DFT results

Crystal & Symmetry & Case & Theory & Remark & Result \\
\hline
As1 Sc2 Te1 & #166 & - & GGA-PBEsol & - & DOS near E$_F$ (about ±0.2 eV) 0.449 states/eV per atom; mean Fermi velocity ⟨v$_F$⟩ 4.857 10⁵ m/s \\
Ru1 Sn1 Ti1 V1 & #216 & (1 1 0) surface plane, 8.9 Å thick film & HSE & - & DOS near E$_F$ (about ±0.2 eV) 0.146 states/eV per atom; spin polarisation in the vicinity of the Fermi level 97.71 %; maximum spin magnetic moment on a single atom 2.705 Bohr magnetons \\
Co2 Fe2 Ni1 Pt1 & #164 & (10$\bar{1}$0) surface plane, 3.5 Å thick film & GGA-PBEsol & - & DOS near E$_F$ (about ±0.2 eV) 0.876 states/eV per atom; spin polarisation in the vicinity of the Fermi level -55.96 %; maximum spin magnetic moment on a single atom 2.940 Bohr magnetons \\
Ta$_2$AlC MAX phase & - & (11$\bar{2}$0) surface plane, 7.7 Å thick film & GGA-PBEsol & - & DOS near E$_F$ (about ±0.2 eV) 0.681 states/eV per atom \\
Ni5 Rh4 & #139 & (1 0 0) surface plane, 3.9 Å thick film & HSE & doubtful: the cells may be in different spin or electronic states, so their differences needn't come from the stated change & DOS near E$_F$ (about ±0.2 eV) 0.319 states/eV per atom; spin polarisation in the vicinity of the Fermi level -6.27 % \\
RhZn2Al6 & P-62m & (10-10) surface, 12.3 Å film & r²SCAN+D3(BJ)-ATM & - & DOS near E$_F$ (about ±0.2 eV) 0.315 states/eV per atom \\
WC-type ZrSe & - & (11$\bar{2}$0) surface plane, 10.6 Å thick film & GGA-PBEsol & - & DOS near E$_F$ (about ±0.2 eV) 0.791 states/eV per atom \\
Al5 Ni2 & - & (001)-oriented slab, around 10 Å in thickness & BEEF-vdW & - & DOS near E$_F$ (about ±0.2 eV) 0.390 states/eV per atom \\
MnNi5 & - & (10-10) film, about 7 Å thick ({11-20} on the underlying hexagonal axes), with Pd for the outermost Ni & HISS & - & DOS near E$_F$ (about ±0.2 eV) 0.186 states/eV per atom; spin polarisation in the vicinity of the Fermi level 9.54 %; maximum spin magnetic moment on a single atom 4.237 Bohr magnetons \\
Zr4Sb2AsP & P-3m1 & (11-20) surface, 9.6 Å film & GGA-PBEsol & - & DOS near E$_F$ (about ±0.2 eV) 0.497 states/eV per atom \\
Ba1 Pt1 Zn1 & #194 & - & optPBE-vdW & - & DOS near E$_F$ (about ±0.2 eV) 0.442 states/eV per atom \\
ZrNb2C2 & Immm & (100) surface, 6.4 Å film & r²SCAN & - & DOS near E$_F$ (about ±0.2 eV) 0.386 states/eV per atom \\
Sn3AsTe2 & C2/m & - & r²SCAN+rVV10 & - & DOS near E$_F$ (about ±0.2 eV) 0.453 states/eV per atom \\
Al1 Ir1 Ta1 Tc1 & #216 & (1 1 0) surface plane, 10.9 Å thick film & rev-vdW-DF2 & - & DOS near E$_F$ (about ±0.2 eV) 0.487 states/eV per atom \\
Au1 Ga1 Mg6 & - & (100)-oriented slab, film thickness ca. 7 Å, Miller indices {110} in the underlying tetragonal lattice, Cd substitution at the outermost Mg positions & HSE & - & DOS near E$_F$ (about ±0.2 eV) 0.269 states/eV per atom \\
V5Al & Cmmm & (100) surface, 4.3 Å film & r²SCAN & - & DOS near E$_F$ (about ±0.2 eV) 1.138 states/eV per atom \\
Ge1 Rh1 Zr1 & #62 & (0 1 0) surface plane, 6.0 Å thick film & LDA & doubtful: the cells may differ in a second way, such as a distortion that only some of them made, so their differences needn't come from the stated change & DOS near E$_F$ (about ±0.2 eV) 0.669 states/eV per atom \\
fluorite-type PtSn$_2$ & - & (3 1 1) surface plane, 5.8 Å thick film & HSE & - & DOS near E$_F$ (about ±0.2 eV) 0.356 states/eV per atom \\
ordered CdS$_{0.25}$Se$_{0.75}$ & #12 & - & MS0 & - & DOS near E$_F$ (about ±0.2 eV) 0.152 states/eV per atom \\
PtPb2 & I4/mcm & (100) surface, 7.0 Å film & rev-vdW-DF2 & doubtful & DOS near E$_F$ (about ±0.2 eV) 0.406 states/eV per atom \\
Au8 V1 & #139 & - & GGA-PBEsol & not the ground state & DOS near E$_F$ (about ±0.2 eV) 0.777 states/eV per atom; spin polarisation in the vicinity of the Fermi level 41.50 %; Hill-averaged shear modulus G$_H$ 21.20 GPa; isotropic Young's modulus in the Voigt–Reuss–Hill (VRH) scheme 61.06 GPa; C11 193.2 GPa; C12 147.5 GPa \\
Pd2AgSb & Fm-3m & (110) surface, 4.6 Å film & GGA-PBEsol & - & DOS near E$_F$ (about ±0.2 eV) 0.492 states/eV per atom \\
Ag6Al & - & (101) film, about 9 Å thick ({771} on the underlying cubic axes), with Zn for the outermost Ag & r²SCAN & - & DOS near E$_F$ (about ±0.2 eV) 0.303 states/eV per atom \\
Ta2 W5 & #166 & (0001) surface plane, 19.3 Å thick film & LDA & - & DOS near E$_F$ (about ±0.2 eV) 0.635 states/eV per atom \\